First-principles data

GAM gives a thin (110)-oriented layer of ordered Mg$_{0.5}$Zn$_{0.5}$Te (≈11-Å-thick layer) an E$_{vac}$ − E$_{VBM}$ of 5.23 eV.
SCAN+rVV10 predicts that a monoclinic Cd$_3$Hg$_2$Se$_2$Te$_3$(0 1 0) slab in Cm (4.5 Å thick film) has an E$_{vac}$ − E$_{VBM}$ of 5.53 eV.
PBEsol gives an orthorhombic-I HfO$_2$(0 1 0) slab in Pbca (15.0 Å thick film) an E$_{vac}$ − E$_{VBM}$ of 7.15 eV.
HSE06 predicts that the (11-20) surface of InVSe2 in P-6m2 (4.9 Å film) has an E$_{vac}$ − E$_{VBM}$ of 5.08 eV.
LDA predicts that a 2D sheet of MoSe$_4$Ta has an E$_{vac}$ − E$_{VBM}$ of 5.64 eV.
HLE16 predicts that a trigonal ordered In$_{0.25}$Al$_{0.75}$As(11-20) slab in P3m1 (4.1 Å thick film) has an E$_{vac}$ − E$_{VBM}$ of 6.79 eV.
HSE06 predicts that an orthorhombic GaInNSb(1 0 0) slab in Pmn2$_1$ (9.6 Å thick film) has an E$_{vac}$ − E$_{VBM}$ of 5.05 eV.
r2SCAN gives the (001) surface of LiCaSb in Pnma (8.2 Å film) an E$_{vac}$ − E$_{VBM}$ of 3.00 eV.